Calculated properties

We ran LAK on r2SCAN geometries on a Zn atom (bonded to 4 O; 3.52 Å from the defect) at an O vacancy holding one H (charge +1; as H on metal; the missing O was bonded to 1 In and 3 Zn; nearest metals Zn at 1.9 Å, Zn at 2.3 Å, In at 2.6 Å, Zn at 2.9 Å and Ga at 3.2 Å) in melt-quenched amorphous InGaZnO4 (quench rate 270 K/ps) (remark: such values missed their lab check; a learned potential made the glass; includes a lasting rearrangement of the glass) and found that its quadrupole coupling C_Q of ⁶⁷Zn is -9.1 MHz.